First-principles data

freestanding (011)-oriented Hf0.5Zr0.5O2 thin film 8 cation layers thick, cut from the ferroelectric orthorhombic Pca2_1 phase, polarization along the c axis, alternating Hf/Zr layers, coverage of 1 HF per 37 Å² on each surface by r2SCAN+rVV10 (remark: not checked against measurements; it may have no barrier to the lower form; only metastable) → interlayer relaxation between cation layers 7 and 8 relative to the bulk (numbered from the positive polar surface) -11.4 %